ωB97M-V//r²SCAN+rVV10 predicts that B<sub>2</sub>H<sub>6</sub>/m-ZrO<sub>2</sub>(-111) (clean surface) (coverage 0.75 per nm², reacted: 1 of its B on 1 O, 3 of its H on 1 Zr, 1 of its B on 1 Zr, rearranged, and in the adsorbate 1 B-H bond opened) (remark: not checked against measurements; other products may be lower) has a reactive chemisorption energy, gas-phase reference (negative = exothermic) of -1.82 eV.